Computed values

Formula & Symmetry & System & Theory & Formation energy [eV] \\
\hline
NaSr₅Ge₅N₂ & Pmmn, no. 59 & neutral missing N atom, N-rich conditions & DFT-r2SCAN & 1.69 \\